Compound; Symmetry; Case; Functional; Remark; Result
Al3Sc intermetallic; Pm-3m; bound B–vacancy pair, with the vacancy on the Sc site,, B coordinated by 4 Al and 1 Sc; RPBE on rescaled r2SCAN geometries; "not checked against measurements; a site further from the vacancy may bind it more"; "binding energy of interstitial boron to the vacancy excluding ZPE (positive for attraction) -0.04 eV; vacancy trap binding energy for the boron interstitial (attraction positive, r2SCAN ZPVE included) -0.02 eV"
Zn2SnO4 (zinc tin oxide); P4122; gold at the zinc position (Au_Zn), 4c site, 4-fold coordinated by oxygen, average site–O distance 1.99 Å; DD-RSH-CAM; "spin-orbit coupling matters here, and is left out; less sure for a partly filled d or f shell; the carriers may be the host's own; a charge may not be stable; the host's gap may be too wide; this method missed its lab check"; "E(3+/+) - E_VBM 1.64 eV; E_CBM - E(3+/+) 3.14 eV"
ScRu2; P63/mmc; -; PBEsol + Boltzmann transport; "the same calculation in r2SCAN missed its lab check; the mean free path is too short for Boltzmann transport to be reliable"; "a-axis electron mean free path at 295 K, ρλ/ρ_ph 1.91 nm; λ_c at 295 K, electron mean free path from (ρλ)_c/ρ_ph,c 1.62 nm; electron mean free path along [100], weighted by contribution to the current, at 295 K 2.34 nm; current-weighted electron mean free path along the c axis at 295 K 1.81 nm"
gas-phase dissociative electron attachment e⁻ + SiH(vinyl) → Si(vinyl) + H⁻; -; -; PBE0-D3(BJ)//ωB97X-D3(BJ); not checked against measurements; reaction threshold energy from thermochemistry at 0 K 2.45 eV